Computed values

reaction Ru(CO)4(g) + 3 [AlH(CH3)2]2(g) → RuAl6(s) + 4 CO(g) + 3 H2(g) + 12 CH3(g) | RPBE//rev-vdW-DF2 (remark: this method missed its lab check, putting depositions too far uphill) | electronic reaction energy 21.45 eV | reaction free energy with each gas at 1 bar (200 °C) 10.49 eV | reaction free energy with each gas at 1 bar (300 °C) 8.50 eV | reaction free energy with each gas at 1 bar (400 °C) 6.54 eV
titanium disilicide (Fddd, #70), mode I cleavage on (011), C54 structure, axes b < a < c, cut between atomic planes 2.08 Å apart, with Ti and Si outermost on both sides | DFT-r2SCAN (remark: not checked against measurements; r2SCAN probably overstates the clean faces' magnetism) | relaxed work of separation (both faces together, in the 1×1 cell) 3.88 J/m² | rigid work of separation (both faces together, unrelaxed) 4.18 J/m² | peak traction (in rigid separation) 31.5 GPa | opening at the peak traction 0.54 Å | rigid work of separation per broken bond 0.58 eV
a-HfO2 (6.7 OH/nm²), reaction O-H* + HfCl4 → O-HfCl3* + HCl at a full inhibitor layer of 2,2,6,6-tetramethyl-3,5-heptanedione (enol) (bound by Hthd + OH* → C11H19O2* + H2O; 1.7 per nm²), less one molecule per cell,, 1.19 nm² cell, gas at 10 Pa | transition-state theory on optB88-vdW//r2SCAN+rVV10 (remark: not checked against measurements; an unconfirmed saddle; one patch of a glass that a learned potential made; with estimated vibrations) | log10 of the net rate per site in s⁻¹, ignoring competing reactions (150 °C) 3.7 | log10 of the net rate per site in s⁻¹, ignoring competing reactions (250 °C) 4.1 | log10 of the net rate per site in s⁻¹, ignoring competing reactions (350 °C) 4.1
the reaction CH3N(CH2)NH2* + O* → CH3N(CH)NH2* + OH* on Ru(0001) | harmonic transition-state theory on RPBE//rev-vdW-DF2 | log10 of the forward rate constant in s⁻¹ (200 °C, per site at unit coverages) -2.4 | log10 of the forward rate constant in s⁻¹ (300 °C, per site at unit coverages) 0.3 | log10 of the forward rate constant in s⁻¹ (400 °C, per site at unit coverages) 2.3 | log10 of the backward rate constant in s⁻¹ (300 °C, per site at unit coverages) 4.5